Calculated properties

gamma-AlTi; HISS; computed bandgap energy: 0.00 eV; vs lab value: AlTi (phase not stated): band gap = 0 eV (metallic, no gap)
Sn₈RhRu₃ (P422), +2% (100) biaxial strain, out-of-plane dimension fixed; HSEsol+SOC; computed bandgap energy: 0.00 eV
CdInGaTe4 (I-4); HSE; computed bandgap energy: 1.78 eV
Al₂GaP₃ (Imm2), +1% [100] uniaxial strain; B3LYP; computed bandgap energy: 2.87 eV
ZnGaPO (Pca21); DD-PBE0; computed bandgap energy: 1.90 eV
HgCd3S4 (R3m), on the lattice of HgZn3S4; r2SCANh; computed bandgap energy: 1.82 eV
ScTi3Sb2P2 (P3m1); r²SCAN; computed bandgap energy: 0.00 eV
Al₃GaAs₃Sb (Amm2); HISS; computed bandgap energy: 1.28 eV
ZnIrLa (P6̄m2); HSEsol; computed bandgap energy: 0.00 eV
VGa₃InSb₅ (R3m); HSE (remark: doubtful: the smearing may have much effect on the result); computed bandgap energy: 0.00 eV
CsBaF3 (R3c); r2SCAN+SOC; computed bandgap energy: 6.36 eV
B₂NP (P4̄m2), under biaxial strain of -1.5% in the (110) plane; GGA-PBEsol; computed bandgap energy: 0.89 eV
Sn3Bi2Se6 (P-31m); r²SCAN; computed bandgap energy: 0.00 eV
BaCu2AsP (I4mm), on the lattice of BaRh2AsP; HSE; computed bandgap energy: 0.00 eV
Ca₃Al₂GaSi₂NbO₁₄ (C2); HSE; computed bandgap energy: 5.51 eV
B₄PAs₂Sb (Pmm2); GFN1-xTB (tight binding); computed bandgap energy: 1.12 eV
ZrSSe (P3m1), under biaxial strain of +1% in the (0001) plane; r2SCAN+D3(BJ); computed bandgap energy: 0.98 eV; vs lab value: ZrSSe (P-3m1): band gap = 1.46 eV (single crystal, n-type, approximate)
InS (P6̄m2); r2SCANh; computed bandgap energy: 1.78 eV; vs lab value: InS (β, orthorhombic, Pnnm): band gap = 2.07 eV (indirect)
BiSb₃O₈ (C2), under biaxial strain of +1% in the (001) plane; HSE; computed bandgap energy: 3.69 eV
MgO (Pm3̄n); GGA-PBEsol; computed bandgap energy: 2.84 eV; vs lab value: MgO (rock-salt, Fm-3m): band gap = 7.8 eV (approximate)
SnCuLa₃Se₇ (P6₃), -1.5% [112̄0] uniaxial strain; HSE; computed bandgap energy: 2.21 eV
In₂Ta (P4/mmm); HSE; computed bandgap energy: 0.00 eV
AlNbTi (P6₃/mmc); HSEsol; computed bandgap energy: 0.00 eV
BaCl₄ (P1̄); HSE; computed bandgap energy: 4.10 eV